Calculated properties

P21/c As2Se3(010) on P4/nmm BaHfN2(001) by r2SCAN+rVV10 -> ideal work of separation 0.624 J/m2, minimum atom–atom distance between film and substrate 3.14 angstrom, interface dipole potential 2.08 eV
Nb (110) contact to monolayer TiS3 by r2SCAN+rVV10 (remark: the sheet didn't stay whole) -> ideal work of separation (unrelaxed) 5.95 J/m2, interfacial spacing 1.91 angstrom, work function Φ of the contact 4.73 eV, vacuum level shift on adding the 2D layer 0.101 eV
Fm-3m CeO2(111) on P-3m1 BaMg2P2(0001) by r2SCAN+rVV10 with HSE06 band edges -> valence-band offset (CeO2 minus BaMg2P2) -2.54 eV, conduction-band offset (CeO2 minus BaMg2P2) -0.818 eV
Zr5N2 in C2/c by DFT (r2SCAN) -> theoretical VBM–CBM gap 0.00 eV
P-3m1 SnSe2(0001) on P42/mmc PtS(101) by r2SCAN+rVV10 -> ideal work of separation 0.510 J/m2, minimum atom–atom distance between film and substrate 2.26 angstrom, interface dipole potential 0.334 eV
P63mc AlN(11-20) on P-3m1 CaCd2P2(0001) by r2SCAN+rVV10 with HSE06 band edges -> valence-band offset (AlN minus CaCd2P2) -2.00 eV, conduction-band offset (AlN minus CaCd2P2) 2.03 eV
BaO2 (001)/Sc2S3 (001) heterojunction by r2SCAN+rVV10 with HSE06 band edges -> valence-band offset (BaO2 minus Sc2S3) -1.29 eV, conduction-band offset (BaO2 minus Sc2S3) 0.631 eV
ZrSeS/PtSeS vdW heterojunction by r2SCAN+rVV10 with HSE06 band edges (remark: this method failed a lab check: barrier for holes) -> valence-band offset (PtSeS minus ZrSeS) -0.467 eV
Au (100) deposited on Al4CO4 (010), coincidence cell 3 by r2SCAN+rVV10 (remark: this method failed a lab check: work of separation) -> ideal work of separation 1.24 J/m2
TiN (100) deposited on TiNiSn (110), coincidence cell 2 by r2SCAN+rVV10 -> minimum atom–atom distance between film and substrate 2.10 angstrom, interface dipole potential -1.59 eV
MgBr2 (0001) deposited on GaP (111)A, coincidence cell 2 by r2SCAN+rVV10 -> ideal work of separation 0.270 J/m2, minimum atom–atom distance between film and substrate 3.25 angstrom, interface dipole potential -0.522 eV
cubic C (111) deposited on P (010) by r2SCAN+rVV10 -> minimum atom–atom distance between film and substrate 1.91 angstrom
Fm-3m TiN(100) on I4/mmm CaO2(001) by r2SCAN+rVV10 with HSE06 band edges (remark: this method failed a lab check: a barrier's change between two metals on one substrate) -> electron Schottky barrier 1.45 eV, hole Schottky barrier 3.66 eV
Pt (111) deposited on NiBr2 (0001) by r2SCAN+rVV10 -> minimum atom–atom distance between film and substrate 3.12 angstrom, interface dipole potential 0.661 eV
KLaS2 (0001) deposited on hexagonal MoTe2 (0001), coincidence cell 2 by r2SCAN+rVV10 -> ideal work of separation 0.207 J/m2, minimum atom–atom distance between film and substrate 3.45 angstrom, interface dipole potential -1.84 eV
Ibam SiSe2(110) on Cmce Bi2TeO6(111) by r2SCAN+rVV10 with HSE06 band edges -> valence-band offset (SiSe2 minus Bi2TeO6) 0.782 eV, conduction-band offset (SiSe2 minus Bi2TeO6) 0.473 eV
CaI2/PtSe2 vdW heterojunction by r2SCAN+rVV10 -> adhesion energy 10.2 meV/Å^2, interlayer spacing 3.68 angstrom, interface dipole energy -0.118 eV
CeO2 (111) deposited on hexagonal MoS2 (0001) by r2SCAN+rVV10 -> ideal work of separation 0.347 J/m2, minimum atom–atom distance between film and substrate 3.00 angstrom, interface dipole potential -0.0495 eV
P42/mnm RuO2(110) on P42/mnm IrO2(110) by r2SCAN+rVV10 -> ideal work of separation 3.81 J/m2, minimum atom–atom distance between film and substrate 1.93 angstrom, contact potential difference -0.563 eV
Fm-3m Al(100) on I4/mmm Ca4P2O(001) by r2SCAN+rVV10 (remark: this method failed a lab check: work of separation) -> ideal work of separation 0.867 J/m2
FeSi2 (110) deposited on SrS2 (100) by r2SCAN+rVV10 -> ideal work of separation 1.44 J/m2, minimum atom–atom distance between film and substrate 2.11 angstrom, interface dipole potential 1.01 eV
monoclinic zirconium titanium carbide (ZrTiC) in C2/m by DFT (r2SCAN) -> volumetric mass density 5.49 g cm⁻³, energy relative to the most stable decomposition products 49 meV atom⁻¹, cohesion energy 6.70 eV atom⁻¹, Fermi-level density of states 0.64 per eV per atom
OsSi (110) deposited on Sc2O3 (110) by r2SCAN+rVV10 -> ideal work of separation 2.26 J/m2, minimum atom–atom distance between film and substrate 1.67 angstrom, interface dipole potential 2.88 eV
KO (110) deposited on PrScO3 (001) by r2SCAN+rVV10 -> ideal work of separation 0.905 J/m2, minimum atom–atom distance between film and substrate 2.20 angstrom, interface dipole potential -2.52 eV
PtS2/SnS2 vdW heterojunction by HSE06 with r2SCAN's spin-orbit shift -> theoretical bandgap of SnS2 2.46 eV, theoretical bandgap of PtS2 2.62 eV
Nb2B3 (010) deposited on La2SiO5 (100) by r2SCAN+rVV10 (remark: this method failed a lab check: work of separation) -> ideal work of separation 1.85 J/m2
Ni2B (110) deposited on Ti2GaC (0001) by r2SCAN+rVV10 -> ideal work of separation 5.07 J/m2, minimum atom–atom distance between film and substrate 2.31 angstrom, contact potential difference -0.0348 eV
CoB (210) deposited on Bi2GeO5 (100) by r2SCAN+rVV10 (remark: this method failed a lab check: work of separation) -> ideal work of separation 1.67 J/m2
Si0.03125Ge0.96875/In0.1875Al0.8125As0.9375Sb0.0625 on Ge(110) by HSE06 + spin-orbit coupling -> valence-band offset (Si0.03125Ge0.96875 minus In0.1875Al0.8125As0.9375Sb0.0625) 0.834 eV, theoretical bandgap of Si0.03125Ge0.96875 0.724 eV, theoretical bandgap of In0.1875Al0.8125As0.9375Sb0.0625 1.52 eV
KBr (110)/GaAs (110) heterojunction by r2SCAN+rVV10 with HSE06 band edges -> valence-band offset (KBr minus GaAs) -2.47 eV, conduction-band offset (KBr minus GaAs) 1.74 eV
ScAlN2 (010) [wurtzite (10-10)] deposited on NdN (100), coincidence cell 2 by r2SCAN+rVV10 -> ideal work of separation 1.31 J/m2, minimum atom–atom distance between film and substrate 2.26 angstrom, interface dipole potential 0.219 eV
CrO2 (110) deposited on Si (100) by r2SCAN+rVV10 (remark: this method failed a lab check: work of separation) -> ideal work of separation 3.30 J/m2